DFT results

crystalline Zr/Al2O3 stack, with 7 interfacial O atoms per nm²
functional: r²SCAN with HSE06 band edges
remark: a learned potential made the glass; doubtful
φ_Bp: 4.758 eV

P-3m1 SnSe2(0001) on F-43m GaN(111)A
functional: r²SCAN+rVV10
ideal work of separation: 0.76 J/m^2
minimum distance across the interface d_min: 1.80 Å
interface dipole: 0.43 eV

substitutional In impurity (Ge or Si site) at the Ge-on-Si(110) interface, 0.8 x 10^14 cm^-2
functional: DFT-r2SCAN
dopant segregation energy (interface minus Si bulk): -0.37 eV
dopant segregation energy (interface minus Ge bulk): 0.01 eV

amorphous SiO2/largely crystalline HfO2 with a layer of Ca-W oxide containing 75% Ca and 25% W
functional: r²SCAN with HSE06's opening
remark: a learned potential made the glass
theoretical band gap E_g of the slab: 4.159 eV

C2/c CaGa4O7(20-1) on C2/m Ga4GeO8(20-1)
functional: r²SCAN+rVV10 with HSE06 band edges
VBO (CaGa4O7 − Ga4GeO8): 1.05 eV
CBO (CaGa4O7 − Ga4GeO8): 1.29 eV

I-42d AgGaSe2(110)/I-42d AgInS2(110) interface, lattice match 3
functional: r²SCAN+rVV10
work of separation W_sep: 0.52 J/m^2
closest atomic contact across the interface: 2.34 Å
interface dipole: 0.04 eV

junction between In0.4375Al0.5625As and GaAs0.3125Sb0.6875, coherently strained to (110)-oriented InP
functional: HSE06 + SOC
CBO (GaAs0.3125Sb0.6875 − In0.4375Al0.5625As): 0.082 eV
VBO (In0.4375Al0.5625As − GaAs0.3125Sb0.6875): -0.886 eV
theoretical E_g(In0.4375Al0.5625As): 1.497 eV
theoretical E_g(GaAs0.3125Sb0.6875): 0.693 eV

TiRh3/SiGe(110) metal-semiconductor junction
functional: DFT-r2SCAN
energy per unit interface area: -0.86 J/m^2

Ga0.5Si0.5O1.07N0.46/single-layer MoS2 insulator-semiconductor interface
functional: DFT-r2SCAN
remark: a learned potential made the glass; this method failed its lab check
gate insulator density ρ_ins: 3.483 g/cm^3
optical permittivity of the dielectric: 3.015

Au on SiGe(001)
functional: DFT-r2SCAN
energy per unit interface area: 0.44 J/m^2

C2/m TaSb2(20-1)/F-43m InAs(110) interface
functional: r²SCAN+rVV10
minimum distance across the interface d_min: 2.64 Å
interface dipole: 0.31 eV

GaS on GeSe
functional: r²SCAN+rVV10 with HSE06 band edges
remark: this method failed a lab check: barrier for holes
VBO (GeSe − GaS): 1.822 eV